Computed values

1. SiO₂(101) (α-cristobalite, single SiOH: 4.9 nm⁻²), Zn atom (in Cl3HfOZn; bonded to O, and to O of the surface) of the adsorbed product of the step Zn-O-H* + HfCl4 → Zn-O-HfCl3* + HCl (earlier: ZnMe2 binds at O-H and loses Me as CH4, then H2O replaces the grafted group's Me with OH, releasing CH4), coverage 0.61 per nm²: r2SCAN ΔSCF on r2SCAN+rVV10 geometries (remark: not checked against measurements; the product may have lower forms) core-level Zn 2p3/2 binding-energy shift (relative to Zn bonded to 2 C in gaseous ZnMe2) -0.45 eV, initial-state part of the Zn 2p3/2 shift (relative to Zn bonded to 2 C in gaseous ZnMe2) -0.02 eV, final-state (screening) part of the Zn 2p3/2 shift (relative to Zn bonded to 2 C in gaseous ZnMe2) -0.43 eV
2. the aqueous cleavage of the Si-C bond of Si(OH)3-CH2SiH3 (a cluster model of SiC or SiCO) by HF, 4 further explicit waters, etchant at 1 mol/L, dissociative path: LC-ωPBE-D3(BJ)/SMD//B3LYP-D4 (remark: this method missed its lab check) Gibbs energy barrier at 25 °C (largest rise from the reactants or any minimum reached first) 160.2 kJ/mol, log10 of the Eyring rate per bond in s⁻¹ (25 °C, 1 mol/L of etchant) -15.3
3. monoclinic GaInO₄Zn (P2/m), pair made of substitutional nitrogen on the oxygen site and zinc on the gallium site, Ga and Zn ordered in rows, charge +3, C1 symmetry: RPBE at r2SCAN's lattice mean distance from N to 2 O neighbours (for the defect's N) 1.371 Å
4. gas-phase ion-pair formation e⁻ + SnCl2(NHMe2) → SnCl2⁻ + HNMe2⁺ + e⁻: B2GP-PLYP-D3(BJ)//ωB97X-D3(BJ) (remark: not checked against measurements) thermochemical threshold energy at 0 K 7.82 eV
5. reaction Ru(tmm)* → Ru* + tmm* on Ru(0001), tmm: trimethylenemethane: rev-vdW-DF2 Ru-C distance in the transition state (breaking bond) 2.91 Å, magnitude of the transition state's imaginary frequency (rigid slab) 49 cm-1, net Bader charge on the adsorbate in the transition state -0.46 e, zero-point correction to the forward barrier 0.08 eV
6. Mo/o-Hf₀.₅Zr₀.₅O₂/Mo stack in short circuit ((001)-oriented Pca2_1 film, (110)-oriented metal), 8 cation planes thick, ordered alloy, bcc Mo strained to fit the film, abrupt single-domain model, polarization counted from cubic fluorite, with 1/2 N added for each outermost cation at its top interface, polarized away from the top interface: r2SCAN+rVV10 (remark: not checked against measurements; includes any change in the interface's reconstruction) energy change from the stoichiometric interface (relative to N2 at 0 K, uncorrected) -2.01 eV per N added
7. fluorine-passivated β-Ga₂O₃(010) with 11.6 fluorine atoms per nm², reaction Ga* + 3 F* + 3 HCOOH(g) → Ga vacancy + Ga(HCOO)3(g) + 3 HF(g) at a top Ga atom (originally bonded to 3 F and 2 O), 1.37 nm² cell: HSE06-D3(BJ)//r2SCAN+rVV10 (remark: r2SCAN+rVV10 missed its lab check on which materials etch; the surface is metastable, as it has a lower form) overall reaction energy per atom removed 3.76 eV
8. isolated Rb⁰–Ba⁰ atom pair, lowest electronic state found, relative to the separate atoms: scalar-relativistic ωB97M-V (remark: not checked against measurements) interaction energy (0.8 Å apart) 615.6 eV, interaction energy (0.9 Å apart) 398.4 eV, interaction energy (1 Å apart) 270.9 eV, interaction energy (1.1 Å apart) 189.7 eV, interaction energy (1.2 Å apart) 135.0 eV, interaction energy (1.3 Å apart) 96.80 eV
9. the reaction Mo(N(CH3)2)4* → Mo(CH3NCH2)(N(CH3)2)3* + H* on Si-terminated hexagonal MoSi2(10-11): rev-vdW-DF2 (remark: this method puts whole depositions too far uphill) reaction energy (each species adsorbed separately) -0.44 eV
10. NbCl₅* + SiH₃* → NbCl₄* + SiH₃Cl* on NbSi₂(101̄2) (Si termination): rev-vdW-DF2 (remark: this method puts whole depositions too far uphill) reaction energy (each species adsorbed separately) -0.05 eV
11. hydroxylated monoclinic HfO2(-111), with 2.3 terminal OH and 2.3 bridging OH per nm², Hf atom (in Br3Hf; bonded to 3 Br, and to 3 O of the surface) of reacted HfBr4 (split into Br3Hf (on Hf and O) and Br (on Hf)), coverage 0.76 per nm²: r2SCAN ΔSCF on r2SCAN+rVV10 geometries (remark: its lab check passed, but had no case like this; its calibration, in a metal, may not carry over; other products may be lower; less sure for a transition metal in a compound) core-level Hf 4f7/2 binding energy (from the vacuum level of the adsorbate-free surface, calibrated to one measured line) 22.18 eV
12. O_i in a-Ga-Zn-O (Ga:Zn = 5:1), at a site where it rests at charge 0 as a peroxide ion, with O bonded to Ga at 1.90 Å, and O bonded to Ga at 1.92 Å, Ga at 2.01 Å: HSE06 hybrid DFT (remark: a learned potential made the glass; not checked against measurements, and a related check on crystals missed; one site in one model) transition level above valence band (0/-2) 1.74 eV
13. cell of 16 MgO formula units in the NaCl structure with 2 Be substituting for Mg, one quasi-random cell, (111) film clamped to the lattice of NbN, space group P1, pseudocubic axes a ≤ b ≤ c, single domain at 0 K and fixed strain: r2SCAN+rVV10 with PBEsol's Born charges and ε∞ (remark: this method missed its lab check; r2SCAN+rVV10 misses the rise in permittivity seen in real (Be,Mg)O films) mean static permittivity 12.7, static permittivity normal to the film 12.2, static permittivity along a 12.1, static permittivity along b 12.2, static permittivity along c 13.8
14. amorphous In₂O₃ (a-In₂O₃), O atom (neighbours In at 2.09 Å (which has 5 O), In at 2.12 Å (6 O), In at 2.17 Å (6 O), In at 2.30 Å (5 O); 2.61 Å from the defect) at interstitial H (charge -1; as H on metal; nearest metals In at 1.9 Å, In at 2.0 Å, In at 2.9 Å, In at 3.1 Å and In at 3.1 Å): LAK ΔSCF on r2SCAN geometries (remark: not checked against measurements; a learned potential made the glass; usually not the lowest form at this charge; without the cell's charged background, about 0.2 eV higher per unit of positive charge) core-level O 1s binding-energy shift (relative to its element's mean in the defect-free film) 0.08 eV
15. gas-phase dissociative electron attachment e⁻ + ZnHPh → ZnH + Ph⁻: PBE0-D3(BJ)//ωB97X-D3(BJ) (remark: not checked against measurements) thermochemical threshold energy at 0 K 2.45 eV
16. a 5-layer stack of WS2 in AbA CaC BcB CbC BcB stacking, sites lettered from the bottom, anions in capitals: r2SCAN+rVV10 lattice constant (fixed at the lone layer's) 3.173 Å
17. HfF₄ (100) with one HfF₄ unit added, reaction HfI* + 3 F* → HfF3I(g) at the added Hf atom (originally bonded to 6 F), 1.52 nm² cell: r2SCAN+rVV10 (remark: not checked against measurements) desorption energy of the etch product 2.03 eV
18. gaseous InMe2(OH), name: hydroxodimethylindium: ωB97M-V//ωB97X-D3(BJ) C 2p share of the orbital emptied by vertical ionization 68 %, O 2p share of the orbital emptied by vertical ionization 13 %, In 5p share of the orbital emptied by vertical ionization 7 %, H 1s share of the orbital emptied by vertical ionization 4 %, root-mean-square radius of the orbital emptied by vertical ionization 2.1 Å
19. gaseous SiS2, name: silicon disulfide: ωB97X-D3(BJ) Hirshfeld charge on the Si atom 0.42 e, Hirshfeld charge on each S atom -0.21 e
20. cleavage of the CCl–Br bond in gas-phase CClBr: PBE0-D3(BJ)//ωB97X-D3(BJ) (remark: not checked against measurements) bond dissociation energy at 0 K 2.68 eV
21. amorphous organosilicate dielectric (SiCOH) with a CH₂ bridge fraction of 0.25 (model composition Si₃₂C₁₆O₄₈H₃₂), one NO molecule, at one cell's bottleneck, in a ring of 10 Si, 3 C and 7 O atoms, centred 1.62 Å from the nearest atom of the undisturbed glass, closest contact O to H 2.10 Å, at the transition state: r2SCAN+rVV10 (remark: the glass is a bond-switching model; the search can miss sites where the gas takes an electron or reacts) Bader charge of the molecule -0.07 e, share of the free molecule's spin that stays on it 0.96, bond length in the molecule 1.169 Å, largest displacement of an atom of the glass 0.91 Å, strain energy of the glass 0.37 eV
22. bulk fcc Cu, stress-free: r2SCAN+rVV10 (remark: not checked against measurements) lattice constant a 3.569 Å
23. 4H-CSi, substitutional chlorine on the carbon site, on the hexagonal site of C, net spin 0 μB at charge +3 and 1 μB at charge +2, in a metastable form at charge +3: HSE06 hybrid DFT (remark: such values missed their lab check) emission width at 0 K (electron capture at charge +3) 0.26 eV, emission width at 0 K (hole capture at charge +2) 0.45 eV
24. V_O–2H complex near the interface of m-HfO₂(001) on a-SiO₂, 1.5 Å into the monoclinic HfO2 from interface 1: HSE06 hybrid DFT (remark: one site in one model; a metastable level; the passivant doesn't stay bonded at the defect; includes a wider rearrangement of the stack; its depth differs with its charge; this method missed its lab check) transition level above valence band of monoclinic HfO2 (+4/+3) 3.14 eV
25. bare Pt(111), reaction BuSH → C4H9S* + H* (by C-H scission; BuSH = butanethiol), 1.07 nm² cell: r2SCAN+rVV10 (remark: its electronic state is in doubt) C-H distance at the transition state (a bond that the reaction breaks) 1.51 Å, lower bound on the transition state's imaginary frequency 964 cm-1
26. one additional N atom incorporated in an amorphous WSi₂ matrix, in one cell, at the highest saddle of the easiest endless path, with nearby atoms Si 1.75, Si 1.77, W 1.98 Å away: r2SCAN meta-GGA (remark: a learned potential made the glass; no mode is imaginary here, as the unstable one also moves the host) vibrational frequency of N in the fixed host (lowest of three modes) 273 cm⁻¹, vibrational frequency of N in the fixed host (middle of three modes) 465 cm⁻¹, vibrational frequency of N in the fixed host (highest of three modes) 749 cm⁻¹
27. hexagonal BaGeZn (P6₃/mmc), r2SCAN structure: HSE06 hybrid DFT ballistic conductance per area (across the (0001) plane) 0.0494 ×10¹⁵ S/m², ballistic conductance per area (across the (10-10) plane) 0.0861 ×10¹⁵ S/m², ballistic conductance per area (across the (11-20) plane) 0.0864 ×10¹⁵ S/m², ballistic conductance per area (across the (10-11) plane) 0.0829 ×10¹⁵ S/m²
28. hexagonal La2O3 (P-3m1), Al on La's site, charge 0, C3 but nearly C3v symmetry, local vibrational mode: the 3rd highest of 3, mainly a stretch of O-Al: r2SCAN meta-GGA share of the mode's kinetic energy (on the defect's Al) 0.31, share of the mode's kinetic energy (on an O 1.81 Å from the defect's Al) 0.21, share of the mode's kinetic energy (on an O 1.80 Å from the defect's Al, the higher in share of 2 such) 0.12, share of the mode's kinetic energy (on an O 1.80 Å from the defect's Al, the lower in share of 2 such) 0.11, share of the mode's kinetic energy (on an O 1.79 Å from the defect's Al) 0.10, angle of the motion from the c axis (for the defect's Al) 2 degrees
29. the reaction TiCp(NH)Cl3* → TiCp(NH)Cl2* + Cl* on N/Ti-terminated TiN(100): rev-vdW-DF2 (remark: this method puts whole depositions too far uphill) reaction energy (each species adsorbed separately) 0.14 eV
30. NH₂/NH-terminated β-Si₃N₄(0001) (6.0 NH₂ nm⁻², 6.0 NH nm⁻²), reaction N-Hf(NH2)2(NMe2)* + NH3 → N-Hf(NH2)3* + HNMe2 (co-reactant's ligand exchange; following N-H* + Hf(NMe2)4 → N-Hf(NMe2)3* + HNMe2 and then N-Hf(NMe2)3* + NH3 → N-Hf(NH2)(NMe2)2* + HNMe2 and then N-Hf(NH2)(NMe2)2* + NH3 → N-Hf(NH2)2(NMe2)* + HNMe2; the grafted Hf is bonded to one N, one NH and one NH2 of the surface), 1.50 nm² cell: transition-state theory on r2SCAN+rVV10 (remark: this method missed its lab check on barriers; the products lie above the transition state) log10 of the rate of crossing the barrier in s⁻¹ (from the gas at 1 Torr, per free site, 100 °C) 0.6, log10 of the rate of crossing the barrier in s⁻¹ (from the gas at 1 Torr, per free site, 200 °C) 0.8, log10 of the rate of crossing the barrier in s⁻¹ (from the gas at 1 Torr, per free site, 300 °C) 1.1, log10 of the rate of crossing the barrier in s⁻¹ (from the gas at 1 Torr, per free site, 400 °C) 1.2, log10 of the rate constant of crossing the barrier in s⁻¹ (from the adsorbed state, 100 °C) 3.0, log10 of the rate constant of crossing the barrier in s⁻¹ (from the adsorbed state, 200 °C) 5.1
31. polar orthorhombic (Pca21) Hf₀.₅Zr₀.₅O₂ with Y on 12.5% of the cation sites and compensating vacancies on 3.12% of the O sites, stress-free, one quasi-random Hf14Zr14Y4O62 cell: DFT (PBEsol) (remark: not checked against measurements) mean optical permittivity 5.14
32. dissociative attachment of an electron to an isolated Ga(SiH₃) molecule yielding SiH₃⁻ and atomic Ga: r2SCAN-D4//ωB97X-D3(BJ) (remark: not checked against measurements) thermochemical threshold energy at 0 K 0.86 eV